La2GeF2 (space group P-3m1, #164) by r2SCAN => atomic volume 22 A^3/atom
KNaB2O4 (space group R-3, #148) by r2SCAN => D_calc 2.45 g/cm³, decomposition energy ΔE_d (compound minus competing phases) 21 meV/atom, cohesive energy 5.62 eV/atom